| Formula | System | Functional | Remark | Energy gained on bringing a Ta vacancy from far away to a neighbouring site [eV] | Hopping barrier to a neighbouring vacant Ta site [eV] |
|---|---|---|---|---|---|
| In on Ta's site in amorphous Cu50Ta50 | mean over sites | RPBE on r²SCAN geometries | not checked against measurements; a learned potential made the glass; only 2 sites gave a value; sites were chosen for an easy hop of the host's atom | 0.44 | 0.15 |